Simulation summary

Within PBE0-D3(BJ), the gas-phase reaction As(SiMe3)3 → As(SiMe3)2 + SiMe3 is found to have a reactant As-Si distance to the leaving group of 2.355 angstrom, a Wiberg-Mayer bond order to the leaving group (total) of 0.94, a reciprocal of the compliance constant of the bond that breaks of 160 N/m, a q_Bader(leaving ligand) in the reactant of 0.50 e and a non-ZPE-corrected dissociation energy to fragments in their unrelaxed geometries of 310 kJ mol⁻¹.